Computed values

orthorhombic GaAlSb2 (C222, #21), Si_{Sb}, site fraction 1/16 / PET-OMat-S (machine-learned potential) / substitution energy: 0.54 eV
tetragonal Ca2BiAs (P4/mmm, #123), Sn_{Bi}, site fraction 1/8 / r²SCAN / substitution energy: 0.37 eV
orthorhombic Mg2ZnS2Se (Cmc2_1, #36), Ga_{Zn}, site fraction 1/8 / r2SCAN+D4 (remark: doubtful: it includes the strain energy of another functional's geometry) / substitution energy: 1.74 eV
orthorhombic CdHgZn2Te4 (Pmm2, #25), Al_{Zn}, site fraction 1/8 / PBEsol (remark: doubtful) / substitution energy: 0.56 eV
Sr2IrNi3Sn4 (P-4m2), Pd substituting for Ni (4-fold site), 1 in 12 / r2SCAN+rVV10 / substitution energy: -1.01 eV
IrPd3Al4 (R3), Ag substituting for Ir, 1 in 4 / r²SCAN / substitution energy: 1.33 eV
MgScPt (P31m), Cd substituting for Mg, 1 in 9 / SevenNet-l3i5 (machine-learned potential) (remark: doubtful: it relaxed to a cell whose proportions differ from the given one's by over 8%) / substitution energy: 0.32 eV
SrTa3O6 (R3m), Ba substituting for Sr, 1 in 5 / r²SCAN / substitution energy: 0.09 eV
tetragonal Ta3Mn (P4/mmm, #123), vanadium dopant on a Ta site (13-fold site), site fraction 1/24 / PBEsol / substitution energy: 0.24 eV
monoclinic CdHg4Zn3Te8 (Cm, #8), Ga_{Hg} (site 1 of 4), site fraction 1/12 / HSE06 (remark: doubtful: it includes the strain energy of another functional's geometry) / substitution energy: 0.51 eV
Mg2Cu3Ga (P63/mmc), Li substituting for Ga, 1 in 6 / r²SCAN / substitution energy: 0.98 eV
Ti2TaNbC4 (Pmmm), P substituting for C (next to 2 Ta and 4 Ti), 1 in 16 / PBEsol / substitution energy: 1.10 eV
tetragonal CaPd12Sn3 (P4/mmm, #123), Pb_{Sn} (site 2 of 2), site fraction 1/6 / r2SCAN+SOC / substitution energy: 0.83 eV
orthorhombic CaCu2O3 (Pmmn, #59), La_{Ca}, site fraction 1/8 / TM (remark: doubtful: it includes the strain energy of another functional's geometry) / substitution energy: -1.51 eV
Zr3Si3N8 (R3), C substituting for N (next to 3 Zr), 1 in 16 / r²SCAN / substitution energy: 4.49 eV
Ni6Sb (P4/mmm), Co substituting for Ni (site 2 of 3), 1 in 24 / optB86b-vdW (remark: doubtful: it includes the strain energy of another functional's geometry) / substitution energy: -0.02 eV